Computed values

| Compound | Symmetry | Theory | Result | lab value |
|---|---|---|---|---|
| RhPdZnAl | P4mm, no. 99 | r²SCAN | Re ε_r at 633 nm wavelength -2.9; imaginary part of the dielectric function at 633 nm 14 | - |
| CrNi12In3 | P4/mmm, no. 123 | r²SCAN | magnetization 0.034 T; Fermi-level spin polarization -73 % | - |
| TiNbGe2Sb2 | P4mm | r²SCAN | mean atomic volume 19.0 Å³/atom | - |
| α-Mn2V2O7 | P-1 | HSE | calculated direct band gap 2.23 eV | Mn2V2O7 (phase not stated): smallest direct gap 1.75 eV (film, optical, Tauc plot) |
| Ti3VW | P-1, no. 2 | r²SCAN | Drude plasma frequency 2.65 eV; √⟨v_F²⟩ 2.11 ×10⁵ m/s; figure of merit ρ_0λ 16.5 ×10⁻¹⁶ Ω m²; lowest free-carrier plasma energy 2.25 eV; largest principal plasma frequency 3.14 eV; ρ × λ (best axis) 12.9 ×10⁻¹⁶ Ω m² | - |
| LiSr3OsO6 | R-3c, no. 167 | r²SCAN | basal-plane hole effective mass 12 mₑ; c-axis hole effective mass 9.2 mₑ | - |
| RbPaVO4 | Imma, no. 74 | r²SCAN+U | m_e* along b 5.5 mₑ; m_e* along a 18 mₑ | - |
| CuScSnTe2Se | Cmcm | r²SCAN shifted to the HSE06 gap | static index of refraction (electronic only) 3.95; optical permittivity ε_opt 15.6; n(589 nm) 5.75; long-wavelength Δn 0.063; Δn at 589 nm 0.622; direct-transition absorption onset at α = 1 × 10⁴ cm⁻¹ 1.73 eV | - |
| Rh4Al21 | Cmce, no. 64 | r²SCAN | mean atomic volume 16.4 Å³/atom | - |
| Pd7Au | Fm-3m, no. 225 | r²SCAN | reflectance at 450 nm 65 %; reflectance at 550 nm 68 %; reflectance at 633 nm 71 %; reflectance at 650 nm 72 % | - |
| BaSr7Mn2Ti6O24 | Amm2, no. 38 | r²SCAN+U | mean atomic volume 11.8 Å³/atom | - |
| Na2Ca2Ta3O10 | I4/mmm, no. 139 | r²SCAN | imaginary part of the interband dielectric function at 3 eV 0.09; imaginary part of the interband dielectric function at 5 eV 0.91 | - |
| PaHBr2 | R3m | r²SCAN+rVV10 | imaginary part of the interband dielectric function at 3 eV 0.59; imaginary part of the interband dielectric function at 5 eV 1.7 | - |
| InSb2S4F | C2/m | r²SCAN+rVV10 | hole DOS effective mass 2.4 mₑ; valence band effective density of states N_v at 300 K 9.3e+19 per cm³; energy offset between the first and second valence bands 0.10 eV | - |
| HoB4 | P4/mbm, no. 127 | r²SCAN | CIE L* 65; colour parameter a* 7; b* value 3; CIELAB chroma C* 7 | - |
| Na2MoTe4O12 | C2/c, no. 15 | r²SCAN shifted to the HSE06 gap | direct-transition absorption onset at α = 1 × 10⁴ cm⁻¹ 3.79 eV; calculated absorption onset relative to the band gap 0.10 eV; direct-transition absorption onset at α = 10 × 10⁴ cm⁻¹ 3.97 eV; direct optical absorption coefficient α at λ = 589 nm 0.00 per μm; ideal solar cell efficiency for a 0.5 μm thick absorber with direct absorption only 0.3 % | - |